- ZnO (zinc(II) oxide), silicon-copper pair (Si_Zn–Cu_Zn), charge +2, spin 1/2, about C1 symmetry, nucleus: Si with 4 O at 1.64 to 1.67 Å, part of the defect, 3.54 Å from the atom with the most spin: PBEsol on HSE06 geometries (remark: the isotropic part lacks core polarization) isotropic ²⁹Si hyperfine parameter A_iso 0.65 MHz, anisotropic HF interaction constant b for ²⁹Si (defined by A∥ = a + 2b) -0.25 MHz
- α-quartz SiO2 (P3221), Al on Si's site next to Sn on Si's site, charge 0, spin 1/2, about C1 symmetry, nucleus: Si with 4 O at 1.61 to 1.62 Å, 3.68 Å from the atom with the most spin: DD-PBE0 on HSE06 geometries (remark: HSE06, which gave the structure, may spread the hole too far; the isotropic part lacks core polarization) isotropic ²⁹Si hyperfine parameter A_iso 4.35 MHz, anisotropic HF interaction constant b for ²⁹Si (defined by A∥ = a + 2b) -0.51 MHz
- 3C-SiC (F-43m), Au on Si's site, 3C polytype, charge 0, spin 3/2, about Td symmetry, nucleus: Si with 4 C at 1.89 Å, 5.34 Å from the atom with the most spin, mean of 12 alike: HSE (remark: the isotropic part lacks core polarization) isotropic ²⁹Si hyperfine parameter A_iso 0.48 MHz, anisotropic HF interaction constant b for ²⁹Si (defined by A∥ = a + 2b) -0.05 MHz
- Si (elemental silicon), rhodium in an interstitial position (Rh_i), charge +1, spin 1, about Td symmetry, nucleus: Si with 4 Si at 2.35 Å, 4.75 Å from the atom with the most spin, mean of 4 alike: HSE (remark: the isotropic part lacks core polarization) isotropic ²⁹Si hyperfine parameter A_iso 1.07 MHz, anisotropic HF interaction constant b for ²⁹Si (defined by A∥ = a + 2b) -0.08 MHz